First-principles data

crystal & case & method & result \\
\hline
aluminum cluster (n = 3) on a bare theta-phase TaN(0001) substrate with an tantalum-terminated surface & lowest heaped or upright form & GGA-PBEsol & minimum Al–Al distance within the cluster 2.61 angstrom; closest contact with a surface Ta atom 2.59 angstrom; sum of the Bader charges of the cluster atoms 0.40 e; Hirshfeld-partitioned net spin moment on the supported cluster 0.0 μB; cluster–support adhesion energy, E$_{adh}$ (gas-phase cluster fixed in the adsorbed geometry as reference, positive for binding) 6.51 eV \\
Al_5 cluster on the clean m-HfO$_{2}$(-111) surface & lowest heaped or upright form & r2SCAN+rVV10 & minimum Al–Al distance within the cluster 2.50 angstrom; closest contact with a surface O atom 1.79 angstrom; Hirshfeld-partitioned net spin moment on the supported cluster 0.6 μB; cluster–support adhesion energy, E$_{adh}$ (gas-phase cluster fixed in the adsorbed geometry as reference, positive for binding) 5.71 eV \\